Simulation summary

r2SCAN+rVV10 gives Ba2HfSe3S (space group Immm) a size of the Hf NMR quadrupolar coupling CQ of 645 MHz, a highest-frequency Hf NQR line of 135 MHz, an electric field gradient Vzz at S of -1.10 ×10²¹ V/m², an electric field gradient asymmetry η at the sulfur nucleus of 0.25, a size of the S NMR quadrupolar coupling CQ of 1.84 MHz and a highest-frequency S NQR line of 0.931 MHz.

r2SCAN+rVV10 gives Ba2TaS4 (space group I4/mmm) a B0 of 71 GPa.

r2SCAN meta-GGA predicts that Y2NiAuAl6 (space group P4mm) has an absorptive part of the interband relative permittivity at 0.5 eV of 35, an absorptive part of the interband relative permittivity at 0.75 eV of 53, an absorptive part of the interband relative permittivity at 1 eV of 24, an absorptive part of the interband relative permittivity at 1.25 eV of 23, an absorptive part of the interband relative permittivity at 1.5 eV of 27 and an absorptive part of the interband relative permittivity at 2 eV of 23.

r2SCAN meta-GGA gives Pt4AgB (space group C2/c) a colour parameter L* of 81, a CIE a* of 1, a CIELAB b* (+ yellow, − blue) of 6 and a chroma C* of 6.

r2SCAN+rVV10 predicts that Rb2USe3S (space group Immm) has a number of electrons in occupied 4p states per Rb atom of 6.0, a barycentre of the filled part of the Rb 4p band referenced to the valence band edge Ev of -10.49 eV, a number of electrons in occupied 6d states per U atom of 3.0, a number of electrons in occupied 5f states per U atom of 2.8, a barycentre of the filled part of the U 5f band referenced to the valence band edge Ev of -1.44 eV and a number of electrons in occupied 4p states per Se atom of 4.5.

r2SCAN meta-GGA gives Ti4SnC3 (space group P63/mmc) an average Bader charge of Ti of 1.65 e, an average Bader charge of Sn of -0.85 e and an average Bader charge of C of -1.91 e.

r2SCAN+U predicts that MnP2O7 (space group P21) has an electron effective mass of 4.50 m₀.

r2SCAN+rVV10 predicts that C8H6CuN8 (space group C2/c) has a computed Eg^dir of 1.89 eV.

r2SCAN meta-GGA gives TaMnRh2 (space group I4/mmm) a ΔHf of -0.56 eV atom⁻¹.

r2SCAN+U gives BaPr2CuO5 (space group P4/mbm) a NN Cu–O separation of 1.93 Å, a NN Pr–O separation of 2.37 Å and a NN Ba–O separation of 2.93 Å.

r2SCAN+rVV10 shifted to the HSE06 gap gives C11H9Br3Cu2N2O2 (space group P-1) a direct optical absorption onset E_onset at 1 μm⁻¹ of 3.10 eV, a computed offset of the absorption onset above the band gap of 0.18 eV, a direct optical absorption onset E_onset at 10 μm⁻¹ of 4.42 eV, an α_direct at λ = 589 nm of 0.00 per μm and an ideal solar conversion efficiency of a 0.5 micron thick PV cell without phonon-assisted absorption of 2.6 %.

r2SCAN+rVV10 shifted to the HSE06 gap predicts that Li4SmY3Te8 (space group R-3m) has a refractive index perpendicular to the c axis at 589 nm of 3.24 and a refractive index along the c axis at 589 nm of 3.00.

r2SCAN meta-GGA predicts that Ca2Pd4AgGa3 (space group P-4m2) has a Ca 3d partial density of states at the Fermi level per eV per Ca atom of 0.30, a Pd 4d partial density of states at the Fermi level per eV per Pd atom of 0.17, an Ag 4d partial density of states at the Fermi level per eV per Ag atom of 0.063, a Ga 4s partial density of states at the Fermi level per eV per Ga atom of 0.076 and a Ga 4p partial density of states at the Fermi level per eV per Ga atom of 0.52.

r2SCAN+rVV10 predicts that C14H18Cl4MoN2 (space group C2/m) has a second-order elastic constant C44 of 3.7 GPa, a second-order elastic constant C55 of 13.5 GPa, a second-order elastic constant C66 of 5.4 GPa, a second-order elastic constant C15 of 3.0 GPa, a second-order elastic constant C25 of 2.8 GPa and a second-order elastic constant C35 of -0.4 GPa.

r2SCAN meta-GGA predicts that Y4Co7Si6 (space group Im-3m) has an Y 4d partial density of states at the Fermi level per eV per Y atom of 0.53, a Co 3d partial density of states at the Fermi level per eV per Co atom of 0.70 and a Si 3p partial density of states at the Fermi level per eV per Si atom of 0.35.

r2SCAN meta-GGA predicts that ScTi2N3 (space group Immm) has an avg. Bader vol. (Sc) of 8.2 Å^3, an avg. Bader vol. (Ti) of 7.9 Å^3 and an avg. Bader vol. (N) of 12.0 Å^3.